| compound | space group | system | method | remark | result |
|---|---|---|---|---|---|
| NiHfSi | F$\bar{4}$3m | - | DFT-PBEsol | - | hole mass (harmonic mean over directions) 0.710 m_e; shear modulus (Hill average) 94.09 GPa; Young's modulus (Hill average) 237.8 GPa; elastic constant C44 93.66 GPa; transverse speed of sound in a polycrystal 3.173 km/s |
| double perovskite NbYBa$_{2}$O$_{6}$ | - | (001) plane strained biaxially by +1.5%, remaining dimensions unchanged | DFT-PBE | doubtful | hole mass (harmonic mean over directions) 1.444 m_e |
| Ca$_{2}$AsH | P$\bar{6}$m2 | pressure: 6 GPa | DFT-PBEsol | - | hole mass (harmonic mean over directions) 0.997 m_e |
| Al$_{3}$As$_{2}$Sb | I$\bar{4}$m2 | +0.75% [001] uniaxial strain | DFT-PBE | - | hole mass (harmonic mean over directions) 0.196 m_e; energy relative to the unstrained cell 0.272 meV/atom; uniaxial stress, positive in tension 0.486 GPa |
| Mg2TiSn3O10 | Cm | +2.25% biaxial strain in the (001) plane, other dimensions held | DFT (LDA) | doubtful | hole mass (harmonic mean over directions) 2.931 m_e; energy relative to the unstrained cell 13.73 meV/atom |
| ordered Zr$_{0.5}$Ti$_{0.5}$O$_{2}$ | Cmmm | - | DFT-PBEsol | - | hole mass (harmonic mean over directions) 1.990 m_e |
| Mg$_{2}$GeO$_{4}$ | Fd$\bar{3}$m | (110)-plane biaxial strain: +1% | DFT-PBEsol | doubtful | hole mass (harmonic mean over directions) 0.979 m_e |
| ScGe$_{2}$SbTe$_{5}$ | P3m1 | - | DFT (LDA) | doubtful: the gap is so narrow that the bands may be inverted | hole mass (harmonic mean over directions) 0.083 m_e |